Simulation summary

Compound; Case; Functional; Remark; Initial-state Ga 2p BE shift vs. the perfect crystal (avg. of 4 atoms, 2.7 Å from defect center) [eV]; Initial-state Ga 2p BE shift vs. the perfect crystal (avg. of 2 atoms, 4.1 Å from defect center) [eV]; Initial-state chemical shift of the gallium 2p binding energy for one atom 4.4 Å from the centre of the defect, referenced to the perfect lattice [eV]
α-GaN; boron–scandium defect pair (B_Ga–Sc_Ga), defect charge of 0; DFT-r2SCAN; such values missed their lab check, which had only other elements; 0.09; 0.08; 0.05